First-principles data

## NbWO₅ [I4mm], pressure: 8 GPa
r²SCAN results
calculated E_gap: 0.00 eV

## W₄Se₇Te [Pm], biaxially strained by -1.6% in the (001) plane
HSE06@PBE results
calculated E_gap: 1.40 eV

## Ca₃NbCAs₂ [P6̄m2]
GGA-PBEsol results
calculated E_gap: 0.00 eV

## CaPbCrNbO6 [F-43m], on the lattice of SrPbCrNbO6
r²SCAN results
remark: doubtful
calculated E_gap: 1.65 eV